Calculated properties

## low quartz (silicon dioxide), carbon atom occupying a silicon lattice site adjacent to a germanium atom occupying a silicon lattice site, charge +1, spin 1/2, about C1 symmetry, nucleus: O with 2 Si at 1.60 to 1.62 Å, 2.57 Å from the atom with the most spin
r2SCAN on HSE06 geometries results
remark: in a test radical the isotropic part was over 25% off the all-electron value
a_iso(¹⁷O): -5.77 MHz
¹⁷O anisotropic HFCC A_aniso (A∥ = A_iso + 2A_aniso): -12.6 MHz

## InGaZnO4 (indium gallium zinc oxide) (space group P2/m), interstitial fluorine atom, Ga and Zn ordered in rows, charge 0, spin 1/2, about Cs symmetry, nucleus: F with 2 Zn at 1.93 Å and 1 Ga at 2.03 Å, part of the defect, 2.31 Å from the atom with the most spin
PBEsol on HSE06 geometries results
site spin magnetisation (Voronoi-cell integration): 0.036 electrons